## unsupported (100) nanosheet of 8 cation layers taken from cubic rock-salt GaN (Fm-3m), 2×2 surface unit cell, area 36 Å², HF adsorbed on both sides, 2 on each
r2SCAN on r2SCAN+rVV10 geometries results
remark: not checked against measurements
parent bulk energy referenced to wurtzite (P63mc): 929.5 meV per cation